Simulation summary

TASK predicts that V_Ga near the HfO2/GaAs(110) interface (5.0 Å from interface 2 on the GaAs side, lower GaAs (110) abutting HfO2, 4×As coordination) (remark: one site in one model; the defect moves or rebonds away from this site; the same calculation in HSE06 missed its lab check) has an E(+1/-2) − EV, with EV of GaAs of 0.31 eV.